Computed values

Nb2RhCo [P4/mmm], (110) facet, 4.0 Å film by HSE06 (remark: doubtful: it includes the strain energy of another functional's geometry) → surface energy 2.55 J/m²
ordered AlP0.5Sb0.5 [R3m], (11-20) facet, 6.2 Å film by BEEF-vdW (remark: doubtful: it includes the strain energy of another functional's geometry) → surface energy 0.67 J/m²
MgScCuZn [F-43m], (110) facet, 6.8 Å film by PET-OMat-S (machine-learned potential) → surface energy 1.13 J/m²
SrMg2Ag2Sn2 [R-3m], (10-10) facet, 5.4 Å film by HSE06 (remark: doubtful: it includes the strain energy of another functional's geometry) → surface energy 0.83 J/m²
ordered Ba0.5Ca0.5AgZn [P-3m1], (11-20) facet, 9.3 Å film by HSE06 (remark: doubtful: it includes the strain energy of another functional's geometry) → surface energy 0.65 J/m²
Pt5Sn [C2/m], (100) facet, 4.2 Å film by r2SCAN → surface energy 2.00 J/m²
Hf2RuSi2 [P4/mbm], (100) surface, 15.6 Å film by PBEsol → surface energy 2.52 J/m²
Ti2TaMn [P4/mmm], (110) surface, 16.8 Å film by HSE06 (remark: doubtful: it includes the strain energy of another functional's geometry) → surface energy 2.55 J/m²
BaSrCdAs2 [Cmc21], (100) surface, 9.0 Å film by PET-OMat-S (machine-learned potential) → surface energy 0.68 J/m²
Ni2SnSb [Pbcm], (010) surface, 10.2 Å film by LDA (remark: doubtful: it includes the strain energy of another functional's geometry) → surface energy 1.30 J/m²
Co2Ni [I4_1/amd], (001) facet, 5.2 Å film by MEAM (force field) → surface energy 1.97 J/m²
Mg3Pb4Se7 [C2/m], (100) facet, 8.3 Å film by PBEsol → surface energy 0.41 J/m²
CoCu5Al4 [C2/m], (010) facet, 7.9 Å film by BEEF-vdW (remark: doubtful: it includes the strain energy of another functional's geometry) → surface energy 1.35 J/m²
NiAgCu2Al6 [P3m1], (11-20) surface, 8.3 Å film by r2SCAN → surface energy 1.17 J/m²
CsHgTlCl6 [P312], (11-20) facet, 13.7 Å film by r2SCAN+rVV10 (remark: doubtful: it includes the strain energy of another functional's geometry) → surface energy 0.17 J/m²
MnFe2Ni3 [C2/m], (100) facet, 14.9 Å film by MEAM (force field) → surface energy 2.08 J/m²
Ti2Mo3 [R-3m], (11-20) facet, 13.2 Å film by r2SCAN → surface energy 2.52 J/m²
Ga5AlN3As3 [P31m], (10-10) surface, 5.3 Å film by r2SCAN+SOC (remark: doubtful: it includes the strain energy of another functional's geometry) → surface energy 0.33 J/m²
Ti2IrGe2 [P4/mnc], (100) facet, 12.8 Å film by HSE06 (remark: doubtful: it includes the strain energy of another functional's geometry) → surface energy 1.59 J/m²
Ta6Mo5Co [Immm], (001) facet, 6.7 Å film by WC (remark: doubtful: it includes the strain energy of another functional's geometry) → surface energy 3.28 J/m²
Bi3AsTe3 [P21/m], (010) surface, 10.8 Å film by PBEsol → surface energy 0.41 J/m²
Ta10Nb [C2/m], (001) facet, 21.3 Å film by SG4 (remark: doubtful: it includes the strain energy of another functional's geometry) → surface energy 2.98 J/m²
V5WRu4 [P4/mmm], (110) surface, 4.2 Å film by r2SCAN → surface energy 2.65 J/m²
YMoN3 [P2_1/m], (010) facet, 7.3 Å film by revTPSS (remark: doubtful: it includes the strain energy of another functional's geometry) → surface energy 1.12 J/m²